Computed values

Q: What does isotropic Eliashberg theory in PBEsol give for Hf₆RuPb₂ (space group P6̄2m)?
A: The isotropic Eliashberg T_c is 2.5 K.

Q: What does isotropic Eliashberg theory in PBEsol give for Nb₂MoAl (space group P4₂/mmc)?
A: The isotropic Eliashberg T_c is 18.9 K.

Task: estimate the isotropic Eliashberg theory in r2SCAN result for Li2MgTl (space group F-43m).
Answer: isotropic Eliashberg T_c 0.1 K

Task: estimate the isotropic Eliashberg theory in r2SCAN result for La₃Pt₄Zn₄ (space group Immm).
Answer: isotropic Eliashberg T_c 0.5 K